Within HSE06, m-phase Hf₀.₅Zr₀.₅O₂ (P21/c) containing lanthanum at 6.25% and tantalum at 6.25% of all cations (stress-free, Hf₁₄Zr₁₄La₂Ta₂O₆₄ SQS supercell, one configuration) (remark: not checked against measurements) is found to have a pseudocubic short-axis length of 5.174 angstrom, a length of the middle pseudocubic axis of 5.205 angstrom and a maximum pseudocubic lattice parameter of 5.353 angstrom.
a free-standing (001) film of 6 cation layers cut from polar orthorhombic (Pca21) Hf0.5Zr0.5O2 (polar axis c, Hf and Zr in alternate planes, with 2 × (O replaced by 2 F) on each face per 26 Å² cell, faces named by its polarization as cut) was studied in LDA on r²SCAN+rVV10 geometries (remark: not checked against measurements), where its parent-crystal ΔE vs. bulk monoclinic (P21/c) equals 43.9 meV per cation.
A C atom (bonded to H, N and C, and to Cu of the surface; one of 2 alike) of intact adsorbed pyridine on bare Cu(100) surface (coverage = 0.99/nm2) was studied in r²SCAN on r²SCAN+rVV10 geometries, where its net Bader charge of the carbon atom in the ground state equals 0.38 e, its Bader charge of C with the core hole (hole charge included) equals -0.84 e and its screening electrons gained by the adsorbate with the core hole (Bader count, which overstates charge transfer) equals 0.94.
Within r²SCAN on r²SCAN+rVV10 geometries, reacted XeF2 (split into Xe (on Zn) and 2 × F (on Ga)) on clean amorphous InGaZnO₄ (coverage = 0.86/nm2) (remark: one small patch, and a learned potential made the glass; other products may be lower) is found to have a ΔE_vac relative to the adsorbate-free surface of -0.02 eV.
A Si atom occupying a Ti lattice site (Si_Ti) in tetragonal perovskite BaTiO₃ was studied in r²SCAN with HSE06 band edges + a polaron self-interaction correction (remark: the perfect host is probably unstable at 0 K; a charge may not be stable; the host's gap is unsure; the carriers probably lie mostly on the host's atoms), where its (+1/0) donor level above the valence band equals 0.86 eV and its (+1/0) donor level below the conduction band equals 2.45 eV.
Within r2SCAN, an In atom (bonded to 6 O; 3.93 Å from the defect) at an O vacancy (charge +2; the missing O was bonded to 1 Ga and 3 Zn; nearest metals Zn at 2.1 Å, Ga at 2.3 Å, Zn at 2.5 Å, Zn at 2.6 Å and Zn at 3.1 Å) in amorphous indium gallium zinc oxide with an atomic ratio of In:Ga:Zn = 1:3:6 (remark: such values missed their lab check, which had only other elements; a learned potential made the glass; includes a lasting rearrangement of the glass) is found to have an indium-115 quadrupolar coupling C_Q of 138 MHz and a quadrupole asymmetry parameter η of 0.28.
Within PBEsol, the Ru_2 cluster on α-Al₂O₃(0001) hydroxylated with 15.3 bridging OH per nm² (lowest-energy geometry found, no chemical reaction with the support) (remark: the same calculation in r2SCAN+rVV10 missed its lab check; rests on an intact structure that is metastable against reacting with the surface) is found to have a cluster binding energy per atom vs. separated adatoms on the surface (positive = bound) of 2.07 eV and a detachment energy of one atom to an isolated adatom of 4.15 eV.
the gas-phase ion-pair formation e⁻ + SiMe(NCO) → Si(NCO)⁺ + CH3⁻ + e⁻ was studied in PBE0-D3(BJ)//ωB97X-D3(BJ) (remark: not checked against measurements), where its minimum energy thermochemically required for the reaction at 0 K equals 10.15 eV.
Within transition-state theory on optB88-vdW//r²SCAN+rVV10, MoO2Cl2 adsorbed on a full inhibitor layer of acetylacetone (enol) (bound by Hacac → C5H7O2* + ½ H2; 3.4 per nm²), less one molecule per cell, on bare TiN(100) (1.78 nm² cell, gas at 10 Pa) (remark: not checked against measurements; it binds more strongly between the inhibitors; the adsorbed precursor is ionized, so this holds only at about one per cell; with estimated vibrations) is found to have a log10 of the equilibrium fractional coverage by the intact molecule at 400 °C, ignoring reactions of -5.3.
Within ωB97M-V/SMD//B3LYP-D4, the first transition state in the aqueous cleavage of the Si-N bond of Si(NH2)2F-NHSiH3 (a cluster model of silicon nitride) by water (helped by F⁻) (3 further explicit waters, etchant at 1 mol/L, associative path; at this point: Si-O forms and H transfer) is found to have a Si-N WBO (bond to leaving group) of 0.77, a partial charge on the central Si from IAO population analysis of 1.82 e, a net atomic charge of the leaving N from IAO population analysis of -1.20 e and a forming-bond Si–O Wiberg index of 0.18.
Within RPBE-D3//r²SCAN+rVV10, trimethylsiloxy-functionalized α-cristobalite SiO₂(101) (2.4 OSiMe3 and 2.4 OH per nm²) with adsorbed H₂Se (coverage 0.61 × 10¹⁴ cm⁻², molecular state) (remark: not checked against measurements; one of several forms of this termination) is found to have an adsorption energy E_ads (negative = exothermic) of -0.39 eV.
Within ωB97M-V/SMD//B3LYP-D4 with no outer waters and a literature proton hydration energy, the addition of H₂O to aqueous [Si(C₂H₃O₂)₂(OH)₂] with loss of H⁺ to form [Si(C₂H₃O₂)₂(OH)₃]⁻ (ligand, in any protonation state: acetate) (remark: this method missed its lab check; the method's mean absolute error on like measurements is 4.1 log units) is found to have a pKa (25 °C) of 1.9 and a ΔrG° at 25 °C of 10.8 kJ/mol.
the F-loss channel forming Sn(NH₂)₃⁻ in DEA to gaseous SnF(NH₂)₃ was studied in B2GP-PLYP-D3(BJ)//ωB97X-D3(BJ) (remark: not checked against measurements), where its minimum energy thermochemically required for the reaction at 0 K equals 2.97 eV.
the gas-phase reaction AlH2Me → AlHMe + H was studied in a collision-limit estimate on ωB97M-V//PBE0-D3(BJ) (remark: not checked against measurements), where its log10 of an upper bound on the high-pressure rate constant in s⁻¹ at 200 °C equals -22.8, its log10 of an upper bound on the high-pressure rate constant in s⁻¹ at 300 °C equals -15.8 and its log10 of an upper bound on the high-pressure rate constant in s⁻¹ at 400 °C equals -10.9.
the gas-phase reaction Al(C2H5)2F → Al(C2H5)F + C2H5 was studied in PBE0-D3(BJ) (remark: not checked against measurements), where its heat of reaction, ΔH, at 298 K equals 303.4 kJ/mol and its ΔrS(298 K, 1 bar) equals 183 J/(mol K).
one Ne atom on free-standing monolayer 1H-WS2 with two S vacancies, one in each face and as close as they can be (bound by physisorption) was studied in r²SCAN+rVV10, where its total spin magnetic moment equals 0.00 μ_B.
Within r²SCAN+rVV10, the band of the skeletal bend at Hf bonded to F and six O (mixed with the Hf-O stretch of OH bonded to two Hf; skeletal bend at OH bonded to two Hf; the 4th highest in wavenumber of 4 such; one mode per cell) at the reacting site after the step O-H* + WF6 → O-WF5* + HF on hydroxylated (1̄11) surface of monoclinic HfO₂ with 2.3 terminal OH/nm² and 2.3 bridging OH/nm² (simulation cell of 1.3 nm²) (remark: not checked against measurements; the product may have lower forms; less sure, as it couples to atoms that were held) is found to have a surface-normal component of the infrared intensity per cell of 0.1 km/mol.
Within scalar-relativistic r²SCAN, a pair of neutral O and Ag atoms in vacuum (in the lowest electronic state located) is found to have a highest occupied one-electron energy level at an internuclear separation of 0.2 Å of -5.74 eV, a highest occupied one-electron energy level at an internuclear separation of 0.25 Å of -5.28 eV, a highest occupied one-electron energy level at an internuclear separation of 0.3 Å of -5.45 eV, a highest occupied one-electron energy level at an internuclear separation of 0.35 Å of -5.67 eV, a highest occupied one-electron energy level at an internuclear separation of 0.4 Å of -5.75 eV and a highest occupied one-electron energy level at an internuclear separation of 0.45 Å of -5.87 eV.
Within transition-state theory on rev-vdW-DF2//r²SCAN+rVV10, the reaction [C11H19O2]* + Hf(NMe2)4 → NMe2* + [C11H19O2]Hf(NMe2)3 (Hf(NMe2)4 = tetrakis(dimethylamido)hafnium) at a full inhibitor layer of 2,2,6,6-tetramethyl-3,5-heptanedione (enol) (bound by Hthd + NH2* → C11H19O2* + NH3; 1.7 per nm²), less one molecule per cell, on amorphous Si₃N₄ with 4.3×10¹⁴ cm⁻² NH₂ and 4.3×10¹⁴ cm⁻² NH (1.16 nm² supercell, gas pressure 10 Pa) (remark: not checked against measurements; from a constrained structure, not a true saddle; its edge-sharing tetrahedra may be unusually reactive; one patch of a glass that a learned potential made; other bonds change too; the reference layer relaxed to a lower form; the slab has a lower form; with estimated vibrations) is found to have a log10(k/s⁻¹) from the adsorbed state at 250 °C of -40.8.
Within B2GP-PLYP-D3(BJ)//ωB97X-D3(BJ), the gas-phase dissociative electron attachment e⁻ + SiMe3(OAc) → SiMe3⁻ + OAc (remark: not checked against measurements) is found to have a minimum energy thermochemically required for the reaction at 0 K of 4.47 eV.
Within PBEsol, the F interstitial (Fᵢ) in cubic IrAl (Pm3̄m) (remark: not checked against measurements; may not be converged with the cell's size) is found to have a formation energy relative to the most stable F site in the extreme Ir-rich limit, where a native defect has zero formation energy of 3.27 eV, a formation energy relative to the most stable F site in the extreme Al-rich limit, where a native defect has zero formation energy of 3.44 eV and a formation energy relative to the most stable F site, at the midpoint of the chemical potential range of 3.36 eV.
Within r²SCAN ΔSCF on r²SCAN+rVV10 geometries, an I atom (bonded to Hf, and to 3 Mo of the surface; one of 3 alike) of intact adsorbed HfI4 on bare Mo(110) (coverage 0.89 per nm²) (remark: its lab check passed, but had no case like this; partly dissociated, with a bond stretched by over 18%) is found to have an I 3d5/2 binding energy (referenced to the Fermi level, calibrated to one measured line) of 620.55 eV.
the gas-phase ligand exchange Ru(EtCp)(dmpd) + AlH3 → RuH(dmpd) + AlH2(EtCp) (dmpd: 2,4-dimethylpentadienyl) was studied in ωB97M-V//ωB97X-D3(BJ) (remark: not checked against measurements), where its reaction enthalpy ΔHr (298 K) equals 218.1 kJ/mol, its reaction Gibbs free energy (T = 100 °C, p = 1 bar) equals 196.2 kJ/mol, its reaction Gibbs free energy (T = 200 °C, p = 1 bar) equals 190.1 kJ/mol, its reaction Gibbs free energy (T = 300 °C, p = 1 bar) equals 183.9 kJ/mol and its reaction Gibbs free energy (T = 400 °C, p = 1 bar) equals 177.7 kJ/mol.
Within PBEsol, C atoms randomly occupying interstitial sites in hexagonal Ru (P6₃/mmc) (concentration of 6.2 per 100 host sites) is found to have a closest C···C contact of 2.65 angstrom, a minimum C–Ru nearest-neighbor distance of 1.95 angstrom and a closest Ru···Ru contact of 2.52 angstrom.